{"compound": "F on O's site in amorphous In-Ga-Zn oxide (In:Ga:Zn = 1:2:1)", "system": "at an O site originally bonded to Ga at 1.82 Å, Ga at 1.85 Å, Ga at 2.09 Å, Fermi level at the conduction band minimum, against ½F2 and ½O2", "method": "HSE06", "remark": "a learned potential made the glass; not checked against measurements; one site in one model", "E^f (q = +1) [eV]": -0.54}
{"compound": "MoOCl4 adsorbed on Mo(110) with an B precoverage of 23.2 nm⁻²", "system": "slab cell with a surface area of 1.12 nm²", "method": "optB88-vdW//rev-vdW-DF2", "remark": "the same calculation in rev-vdW-DF2 missed its lab check on clean surfaces; an adsorbed state may be short-lived", "adsorbate binding energy (negative = attractive) [eV]": -2.13}
{"compound": "ZrO2:La (18.8 cat%) in the monoclinic P21/c phase with compensating V_O on 4.69% of sites", "system": "fully relaxed Zr26La6O61 supercell, one special quasi-random structure", "method": "LDA", "remark": "not checked against measurements", "shortest lattice parameter of the pseudocubic cell [Å]": 5.191, "intermediate pseudocubic lattice parameter [Å]": 5.247, "longest pseudocubic lattice parameter [Å]": 5.307}
{"compound": "AlF2I adsorbed on the Al/Ni-terminated NiAl(110) surface", "method": "r2SCAN+rVV10//rev-vdW-DF2", "remark": "the same calculation in rev-vdW-DF2 missed its lab check; a bond is so stretched that an adsorbate may be little more than its pieces", "adsorbate binding energy (negative = attractive) [eV]": -2.46, "formation energy referenced to solid Al and gas-phase HF, HI and H2 [eV]": -5.93}
{"compound": "HF-mediated Si–Ge bond scission in the SiGe model cluster SiH2(GeH3)-GeH3 in water", "system": "with 3 extra explicit water molecules and 1 M etchant, via an associative route", "method": "ωB97M-V/SMD//B3LYP-D4", "remark": "this method missed its lab check; ωB97M-V's barriers for Ge and SiGe are far above those from measured etch rates", "ΔG‡(25 °C, largest rise from reactants or any earlier minimum) [kJ/mol]": 91.3, "log10 of the pseudo-first-order Eyring rate constant per bond in s⁻¹ at 25 °C and 1 mol/L etchant": -3.2, "log10 k_Eyring (second order, per bond, k in L mol⁻¹ s⁻¹, dilute limit, 25 °C)": -3.2}
{"compound": "bare Cu(111)", "system": "C atom (bonded to H, O and C) of intact adsorbed benzaldehyde, coverage 1.14 per nm²", "method": "PBEsol ΔSCF on r2SCAN+rVV10 geometries", "remark": "its lab check passed, but had no case like this", "C 1s binding energy (referenced to the Fermi level, calibrated to one measured line) [eV]": 285.26}
{"compound": "O_i in the Mo(110)-electrode/amorphous Al2O3/Mo(110)-electrode stack with 6.2 nm⁻² of excess O", "system": "1.4 Å from the outermost atomic plane of the electrode at interface 1, 8.9×10¹³ cm⁻²", "method": "LAK", "remark": "one site in one model; the defect moves or rebonds away from this site", "electron transfer to the electrode from the defect (QTAIM/Bader), number of electrons": -1.03, "Bader charge on O [e]": -1.39}
{"compound": "antiparallel bilayer of WS2 on MoS2 midway between AbA BaB and AbA CbC stacking", "system": "stacking listed bottom to top, anions in uppercase, layers strained to a common in-plane lattice constant", "method": "optB86b-vdW", "remark": "not checked against measurements", "electrostatic potential jump from the vacuum below to the vacuum above [mV]": 29.9}
{"compound": "gas-phase reaction Ru(tmm)(CO)3 → Ru(tmm)(CO)2 + CO", "system": "tmm: trimethylenemethane", "method": "a collision-limit estimate on PBE0-D3(BJ) with Lindemann falloff", "remark": "not checked against measurements", "upper bound on the rate constant as log10(k/s⁻¹), 300 °C, 100 Pa N2": 0.6}
{"compound": "the reaction Al(acac)I2* → AlI2* + acac* on Al-terminated θ-CuAl2(001)", "system": "acac: acetylacetonate", "method": "harmonic transition-state theory on rev-vdW-DF2", "remark": "this method missed its lab check on barriers; an adsorbate has partly split; DFT didn't follow the whole path", "base-10 logarithm of the forward reaction rate constant in s⁻¹ at 200 °C": 3.0, "base-10 logarithm of the forward reaction rate constant in s⁻¹ at 300 °C": 4.8, "base-10 logarithm of the forward reaction rate constant in s⁻¹ at 400 °C": 6.0}
{"compound": "dissociative electron capture by gaseous MoCl5(OH) to give MoCl4(OH) + Cl⁻", "method": "PBE0-D3(BJ)//ωB97X-D3(BJ)", "remark": "not checked against measurements", "thermochemical threshold Eth(0 K) [eV]": -2.24}
{"compound": "the aqueous oxidation of the Si-H bond of Si(GeH3)2(OH)-H (a cluster model of SiGe) by H2O2", "system": "3 further explicit waters, etchant at 1 mol/L, multistep oxidation", "method": "r2SCAN-D4/SMD//B3LYP-D4", "remark": "this method missed its lab check", "relative Gibbs energy of the pre-reactive complex (25 °C, separated reactants as zero) [kJ/mol]": 16.9, "Gibbs free energy of the intermediate (adduct) relative to the separated reactants at 25 °C [kJ/mol]": 67.3, "Gibbs free energy of TS2 (H–O formation, Si–H and O–O cleavage, H transfer) relative to the separated reactants at 25 °C [kJ/mol]": 71.2, "G(product complex) − G(separated reactants) at 25 °C [kJ/mol]": -421.5}